Computed values

According to r2SCAN+U shifted to the HSE06 gap, CuHg2NiF8 (P-1) has an energy at which direct absorption first reaches 1 per micrometre of 3.51 eV, a computed optical absorption onset relative to E<sub>g</sub> of 0.33 eV, an energy at which direct absorption first reaches 10 per micrometre of 4.68 eV, a direct contribution to the absorption coefficient at 589 nm of 0.00 per μm and a η<sub>max</sub> of an ideal 0.5 μm thick solar cell (direct transitions only) of 1.2 %.
At the r2SCAN+U level, Cs2LiPuBr6 (P-3m1) shows a magnetic moment on the plutonium atom of 4.79 μ_B.
At the r2SCAN+rVV10 level, C12H8O2N4 (C2/m) shows an average QTAIM charge of C of 0.38 e, an average QTAIM charge of H of 0.14 e, an average QTAIM charge of O of -1.16 e and an average QTAIM charge of N of -0.84 e.
According to r2SCAN+rVV10, LaMgSnBi (Pmmm) has a Bi quadrupolar coupling magnitude of 571 MHz and a highest Bi NQR frequency of 92.5 MHz.
At the r2SCAN level, Gd6H2C3O (C2/m) shows an occupation n_2p per C atom of 3.2, a normalized first moment of the occupied C 2p projected density of states about E<sub>F</sub> of -1.76 eV, an occupation n_2p per O atom of 4.9 and a normalized first moment of the occupied O 2p projected density of states about E<sub>F</sub> of -4.88 eV.
According to r2SCAN+rVV10, GaBi (gallium bismuthide) (Fmmm) has an incompressibility of 54 GPa.
At the r2SCAN level, zuktamrurite (iron diphosphide) shows a density-of-states mass of conduction electrons of 2.2 m_0, an effective conduction band density of states (300 K) of 8.1e+19 cm⁻³, a ΔE to next CB of 0.30 eV, a m<sub>h</sub> of 2.2 m_0, a valence-band density-of-states effective mass of 6.0 m_0 and a VB effective density of states at 300 K of 3.7e+20 cm⁻³.
At the r2SCAN level, FePdTa<sub>2</sub> (P4/mmm) shows a net magnetization of 0.32 μB per atom.
At the r2SCAN level, CoMn<sub>6</sub>Ru (Cmmm) shows a Ru quadrupolar coupling magnitude of 8.81 MHz and a highest Ru NQR frequency of 2.64 MHz.
According to r2SCAN, CuSc<sub>6</sub>Se<sub>5</sub> (C2/m) has an elastic stiffness constant C<sub>11</sub> of 144 GPa, an elastic stiffness constant C<sub>12</sub> of 40.7 GPa, an elastic stiffness constant C<sub>13</sub> of 51.2 GPa, an elastic stiffness constant C<sub>22</sub> of 145 GPa, an elastic stiffness constant C<sub>23</sub> of 52.0 GPa and an elastic stiffness constant C<sub>33</sub> of 134 GPa.
At the r2SCAN level, Ga<sub>2</sub>NiRh<sub>4</sub>Sc (P4/mmm) shows an average volume of scandium atoms by Bader partitioning of 9.1 Å^3, an average volume of nickel atoms by Bader partitioning of 10.6 Å^3, an average volume of rhodium atoms by Bader partitioning of 16.9 Å^3 and an average volume of gallium atoms by Bader partitioning of 11.8 Å^3.
According to r2SCAN with spin–orbit coupling, FeGaPt<sub>3</sub> (C2/c) has a MAE/V of 3.86 MJ/m³, a MAE of 1.8 meV per magnetic atom, a magnetic anisotropy field H<sub>K</sub> of 16 T, a κ (magnetic hardness) of 3.56, a BH_max limit of 76 kJ/m³ and a spin part of the magnetisation of 0.62 T.
At the r2SCAN+U+rVV10 level, Cl<sub>6</sub>CrKPb (P312) shows a Cr 3d-band center vs. VBM (occupied states) of -2.36 eV, an occupation n_3p per Cl atom of 5.5 and a Cl 3p-band center vs. VBM (occupied states) of -1.98 eV.
At the r2SCAN level, AlCFeMn<sub>2</sub> (P4/mmm) shows an occupation n_2p per C atom of 3.6 and a normalized first moment of the occupied C 2p projected density of states about E<sub>F</sub> of -5.23 eV.
According to r2SCAN, AgPd<sub>3</sub>Sb<sub>4</sub>Sr<sub>2</sub> (P-4m2) has a computed E<sub>gap</sub> of 0.00 eV.
According to r2SCAN, Ag<sub>2</sub>ScZn<sub>6</sub> (Immm) has an occupation n_3d per Sc atom of 2.2, a normalized first moment of the occupied Sc 3d projected density of states about E<sub>F</sub> of -1.75 eV, an occupation n_4d per Ag atom of 9.9, a normalized first moment of the occupied Ag 4d projected density of states about E<sub>F</sub> of -5.20 eV, an occupation n_3d per Zn atom of 10 and a normalized first moment of the occupied Zn 3d projected density of states about E<sub>F</sub> of -7.52 eV.